DFT results

With r²SCAN+rVV10, we obtain for a freestanding (100)-oriented antipolar Pbca HfO₂ thin film with a thickness of 6 cation layers (indexed in a 10.0 × 5.2 × 5.0 Å basis, double-sided H₂O adsorption, 1 per side per 26 Å² cell) (remark: not checked against measurements) a ⟨d_bond⟩ in cation layer 1 from the surface (both faces averaged) of 2.096 Å, a ⟨d_bond⟩ in cation layer 2 from the surface (both faces averaged) of 2.131 Å and a ⟨d_bond⟩ in cation layer 3 from the surface (both faces averaged) of 2.134 Å. With RPBE//rev-vdW-DF2, we obtain for the reaction CH3C(CH)N* → CH2C(CH)N* + H* on Mo(111) (remark: not checked against measurements) an energy of reaction with all species adsorbed separately of 0.36 eV. Calculations on silicon dangling bond with two Si neighbors and one O neighbor, near the interface between Si(001) and Al₂O₃ (0.6 Å into the Si from interface 1, the upper (001) face of Si against Al2O3, total charge 0, reaction: Si• + H2O → Si-OH + H) with DFT-HSE06 (remark: one path at one site in one model; the released atom ends up bonded, not free; an end point may not be fully relaxed; more than one step, with one saddle converged; not checked against measurements) yield an E_TS relative to neutral DB + H₂O(g) of 0.32 eV. With r²SCAN ΔSCF on r²SCAN+rVV10 geometries, we obtain for a surface O atom (bonded to 3 Zr, and to Zr of the adsorbate; 0.5 Å below the adsorbate-free surface's top heavy atom; one of 2 alike) beside reacted Zr(NMe2)4 (split into C6H18N3Zr (on O and Zr) and C2H6N (on Zr)) on clean monoclinic ZrO₂(1̄11) surface (coverage 0.75 × 10¹⁴ cm⁻²) (remark: its lab check passed, but had no case like this; other products may be lower) an O 1s core-level binding energy (CLBE, from the surface's pre-adsorption vacuum level, aligned to one measured peak) of 535.07 eV, an O 1s CLS relative to the substrate component of -0.08 eV, a ΔBE_initial(O 1s) vs. substrate peak of -0.02 eV and a relaxation contribution to the O 1s chemical shift with respect to the substrate peak of -0.06 eV. Calculations on an O atom (bonded to 1 Ga and 2 Zn at 1.80 to 1.89 Å) in low-density a-InGaZnO₄ model with ρ = 4.75 g·cm⁻³ (quenched structure 8, no defects) with DFT-r2SCAN (remark: such values missed their lab check; a learned potential made the glass) yield a ¹⁷O QCC (C_Q) of 3.64 MHz and an EFG tensor asymmetry of 0.26. Calculations on the reaction MoCl5 → MoCl4* + Cl* at a full inhibitor layer of butylamine (bound by BuNH2 → C4H10N* + ½ H2; 6.1 per nm²) on bare W(110) surface (slab cell with a surface area of 1.48 nm²) with rev-vdW-DF2//r²SCAN+rVV10 (remark: not checked against measurements; the top may be a constrained point on the way into the layer) yield an apparent activation energy relative to the separated reactants of 1.80 eV and a ΔE_TS, inhibited minus uninhibited surface, each at its best site of 7.94 eV. Calculations on interstitial Ca in α-Al2O3 [R-3c] (in the lowest form on its migration path) with DFT-r2SCAN (remark: not checked against measurements) yield a defect relaxation volume in charge state +2 at E_F = E_VBM of 23.1 Å3 and a relaxation volume of the defect with charge +2, electron chemical potential at the CBM of 39.0 Å3. Calculations on an O vacancy near the monoclinic-HfO₂(001)/amorphous-SiO₂ interface (0.5 Å into the monoclinic HfO2 from interface 2, total charge +1, reaction: H in the O vacancy → the vacancy + H on a nearby anion) with DFT-r2SCAN (remark: one path at one site in one model; not checked against measurements) yield a forward energy barrier of 2.51 eV, a reverse barrier of 0.35 eV and a total-energy change from initial to final state of 2.16 eV. With BEEF-vdW on rev-vdW-DF2 geometries, we obtain for an ordered monolayer of the alcohol C8H18O (R-OH → RO* + ½ H2, R = octyl) on pristine Ru(0001) (5.29 × 10¹⁴ molecules/cm², 1 per cell) (remark: not checked against measurements) an average reaction energy per adsorbate (uncoated surface and gas as reference, negative = favourable) of -0.81 eV and a bare-surface work function Φ_0 of 5.23 eV. Calculations on the ligand transfer F* + AlCl(CH3)2 → Cl* + AlF(CH3)2, which hands Cl to a top Sc atom (originally bonded to 5 F) on (100) ScF₃ at the fivefold site (A = 1.62 nm² per surface cell) with RPBE//r²SCAN+rVV10 (remark: not checked against measurements) yield an initial-state adsorption energy E_ads (negative values indicate binding) of -0.89 eV and a reaction energy from the separated reactants to the separated products of 0.12 eV. With CCSD(T)//ωB97X-D3(BJ), we obtain for gaseous LaF2 (name: lanthanum difluoride) (remark: not checked against measurements; the ion may have a lower form) an EA (adiabatic) of 1.09 eV and an anion vertical electron detachment energy (VEDE) of 1.21 eV. With r²SCAN-D4//PBE0-D3(BJ), we obtain for the gas-phase reaction Sn(tBu)Cl3 → SnCl3 + tBu a bond dissociation enthalpy at 298 K of 223.1 kJ mol⁻¹.